Calculated properties

Formula, System, Method, ¹⁷O HFC principal value A_ii (lowest in magnitude) [MHz], Principal component of A(¹⁷O) with the second-largest magnitude [MHz], ¹⁷O A-tensor eigenvalue of largest magnitude [MHz], Core-polarisation term of the isotropic ¹⁷O HFCC [MHz]
sapphire (Al2O3), "Ca_Al–Zr_Al center, charge +2, spin 1, about C1 symmetry, nucleus: O with 3 Al at 1.86 to 1.93 Å, 1 Ca at 2.14 Å and 1 O at 2.14 Å, 2.14 Å from the atom with the most spin", HSE06, 0.58, 0.77, -102, 28.4